DFT results

| compound | space group | system | theory | result |
|---|---|---|---|---|
| orthorhombic cesium tin antimonide (CsSnSb) | Pnma, orthorhombic | temperature: 300 | Boltzmann equation in r2SCAN | mean ratio of phonon line width to phonon frequency at 300 K (DFT-BTE, r2SCAN) 8.64 % |
| monoclinic indium sulfide (In4S3) | C2/m, monoclinic | temperature: 300 | Boltzmann equation in r2SCAN | mean ratio of phonon line width to phonon frequency at 300 K (DFT-BTE, r2SCAN) 8.60 % |
| monoclinic Ag2SiTe3 | Cc, monoclinic | temperature: 300 | Boltzmann equation in r2SCAN | mean ratio of phonon line width to phonon frequency at 300 K (DFT-BTE, r2SCAN) 8.79 % |
| KP3 | P1 | temperature: 300 | Boltzmann equation in r2SCAN | mean ratio of phonon line width to phonon frequency at 300 K (DFT-BTE, r2SCAN) 9.66 % |
| Ag6Cd3As4Se9S3 | R3 | temperature: 300 | Boltzmann equation in r2SCAN | mean ratio of phonon line width to phonon frequency at 300 K (DFT-BTE, r2SCAN) 9.38 % |
| cubic intermetallic Ru2TaIn | Fm-3m, cubic | temperature: 300 | Boltzmann equation in r2SCAN+rVV10 | mean ratio of phonon line width to phonon frequency at 300 K (DFT-BTE, r2SCAN) 0.39 %; wave-like tunneling fraction of the lattice thermal conductivity at 300 K from the Boltzmann transport equation with r2SCAN 0.55 % |
| CsZnAuTe2 | Cmme | temperature: 300 | Boltzmann equation in r2SCAN | mean ratio of phonon line width to phonon frequency at 300 K (DFT-BTE, r2SCAN) 9.35 % |
| monoclinic VPS3 | C2/m, monoclinic | temperature: 300 | Boltzmann equation in r2SCAN+rVV10 | mean ratio of phonon line width to phonon frequency at 300 K (DFT-BTE, r2SCAN) 0.43 %; wave-like tunneling fraction of the lattice thermal conductivity at 300 K from the Boltzmann transport equation with r2SCAN 0.66 % |
| orthorhombic K2SrBeI4Br2 | Cmc21, orthorhombic | - | Boltzmann equation in r2SCAN | mean ratio of phonon line width to phonon frequency at 300 K (DFT-BTE, r2SCAN) 11.02 % |
| cubic scandium aluminum oxide (Sc3Al5O12) | Ia-3d, cubic | - | Boltzmann equation in r2SCAN | mean ratio of phonon line width to phonon frequency at 300 K (DFT-BTE, r2SCAN) 2.58 % |
| MnSiN2 | Pna21 | temperature: 300 | Boltzmann equation in r2SCAN | mean ratio of phonon line width to phonon frequency at 300 K (DFT-BTE, r2SCAN) 0.64 %; wave-like tunneling fraction of the lattice thermal conductivity at 300 K from the Boltzmann transport equation with r2SCAN 0.47 % |
| Cu7MgGe8O24 | P2/m | temperature: 300 | Boltzmann equation in r2SCAN | mean ratio of phonon line width to phonon frequency at 300 K (DFT-BTE, r2SCAN) 7.76 %; wave-like tunneling fraction of the lattice thermal conductivity at 300 K from the Boltzmann transport equation with r2SCAN 25.81 % |